Calculated properties

Crystal & Space group & System & Functional & Remark & Result \\
\hline
diamond cubic Si & Fd-3m & S on Si's site next to interstitial Cl, charge 0, spin 1/2, about Cs symmetry, nucleus: Si with 3 Si at 2.30 to 2.31 Å, with the most spin & r2SCAN on HSE06 geometries & - & spin-up minus spin-down electron count in the atom's Voronoi cell 0.427 electrons \\
the aqueous cleavage of the Si-N bond of SiF3-NH2 (a cluster model of silicon nitride) by HF & - & 3 further explicit waters, etchant at 1 mol/L, associative path & ωB97M-V/SMD//B3LYP-D4 & this method missed its lab check & ΔG$_{RC}$ relative to isolated reactants (T = 25 °C) 28.4 kJ mol⁻¹; G(TS1) − ΣG(isolated reactants) at 25 °C (Si–F bond formation and 2 H transfers) 32.8 kJ mol⁻¹; ΔG of the first intermediate (adduct) vs. separated reactants at 25 °C -3.5 kJ mol⁻¹; Gibbs free energy of the second intermediate (adduct) relative to the separated reactants at 25 °C -54.2 kJ mol⁻¹; ΔG(TS3, Si–O formation) vs. separated reactants at 25 °C -41.1 kJ mol⁻¹; free energy of adduct intermediate IM3 with respect to the isolated reactants at 25 °C -79.5 kJ mol⁻¹ \\
the gas-phase reaction AlMeCl2 + HF → AlMeFCl + HCl & - & - & transition-state theory on CCSD(T)//PBE0-D3(BJ) & not checked against measurements; the saddle lies below the separated products; the reactants first form a complex; the barrier from the reactants' complex may be much higher & lg(k′/s⁻¹) at 200 °C and 100 Pa coreactant partial pressure, pseudo-first-order 6.5; lg(k′/s⁻¹) at 300 °C and 100 Pa coreactant partial pressure, pseudo-first-order 5.9; lg(k′/s⁻¹) at 400 °C and 100 Pa coreactant partial pressure, pseudo-first-order 5.5 \\
[GeCl(H$_{2}$O)$_{2}$]+ in water & - & trigonal-pyramidal shape, multiplicity 1 & ωB97M-V/SMD//B3LYP-D4 with no outer waters & - & IAO charge on Ge 0.89 e; intrinsic atomic orbital (IAO) partial charge of the Cl ligand -0.40 e; mean IAO partial charge on the H₂O ligands 0.26 e; IAO charge on the most positive H 0.456 e \\
reaction RhCp(CO)2* + O* → RhCp(CO)* + CO2* on Rh(211) & - & - & optB88-vdW//rev-vdW-DF2 & this method puts whole depositions too far uphill; a bond is so stretched that an adsorbate may be little more than its pieces & surface reaction energy ΔE, each adsorbate in its own cell 0.38 eV \\
neutral Br atom interacting with a neutral Xe atom in vacuum & - & lowest-lying state found, central collision (b = 0), energy in the centre-of-mass frame & scalar-relativistic CCSD(T) & not checked against measurements & apsis of the collision at 1 eV 2.512 Å; apsis of the collision at 3 eV 2.235 Å; apsis of the collision at 10 eV 1.900 Å; apsis of the collision at 30 eV 1.575 Å; apsis of the collision at 100 eV 1.238 Å; apsis of the collision at 300 eV 0.947 Å \\
gas-phase ion-pair formation e⁻ + MeCpH → MeCp⁺ + H⁻ + e⁻ & - & parent molecule: 1-methylcyclopentadiene & ωB97M-V//ωB97X-D3(BJ) & not checked against measurements; a ground state's spin is unsure & thermochemical threshold E$_{th}$(0 K) 10.62 eV \\
tetragonal (P42/nmc) ZrO2 with Yb on 6.25% of the cation sites and compensating vacancies on 1.56% of the O sites & - & stress-free, one quasi-random Zr30Yb2O63 cell & HSE06 & the same calculation in r2SCAN+rVV10 missed its lab check & average clamped static dielectric constant 43.3; minimum principal static dielectric constant (clamped, constant strain) 20.6; intermediate principal static dielectric constant at constant strain 53.4; largest principal static relative permittivity ε^S 55.7 \\
Al & Fm$\bar{3}$m, No. 225 & B hopping between interstitial positions, exposed to B$_{2}$H$_{6}$ and H$_{2}$ at 1 bar each, extrapolated from infinite dilution, ignoring compound formation & RPBE + harmonic transition-state theory on rescaled r2SCAN geometries and vibrations & the same calculation in r2SCAN missed its lab check on diffusivities; beyond the dilute limit, so only a formal value & common logarithm of the permeability coefficient in atoms per metre per second at 800 °C 18.0 \\
V_O in a-In-Ga-Zn-O (In:Ga:Zn = 4:1:1) & - & - & r²SCAN & a learned potential made the glass; probably too shallow; leaves out levels buried in the valence band; some of its traps are shallow in r2SCAN, and may ionise in a larger cell & standard deviation across sites of the occupied Kohn–Sham defect state energy, in the 0 charge state 0.26 eV \\
rhombohedral YOF & - & interstitial C & DD-RSH-CAM & a further charge may be stable; a lower state may be missing; this method missed its lab check & max. stable charge state q 4 e; lowest value of q among the stable charge states 0.00 e \\
a 5-layer stack of BN in Ab Ca Ab Ca Ab stacking & - & sites lettered from the bottom, anions in capitals & r2SCAN+rVV10 & - & vdW gap d$_{vdW}$ between layers 1 and 2 from the bottom (atomic plane to atomic plane) 3.275 Å; vdW gap d$_{vdW}$ between layers 2 and 3 from the bottom (atomic plane to atomic plane) 3.261 Å; vdW gap d$_{vdW}$ between layers 3 and 4 from the bottom (atomic plane to atomic plane) 3.261 Å; vdW gap d$_{vdW}$ between layers 4 and 5 from the bottom (atomic plane to atomic plane) 3.275 Å \\